Simulation summary

Crystal  System  Theory  Remark  Minimum interatomic distance between Hf of the adsorbed molecule and N of the inhibitor layer [angstrom]  Δz of the precursor's Hf from the undisturbed layer's top heavy atom, positive above it [angstrom]  net QTAIM (Bader) charge of the adsorbed species [e]
amorphous Si3N4 with 4.3 NH2 and 4.3 NH per nm²  tetrakis(dimethylamido)hafnium adsorbed on a full inhibitor layer of 1,2,4-triazole (bound by triazole + NH2* → C2H2N3* + NH3; 3.4 per nm²), less one molecule per cell,, 1.16 nm² cell  r²SCAN+rVV10  one patch of a glass that a learned potential made; the slab has a lower form  2.46  0.6  -0.03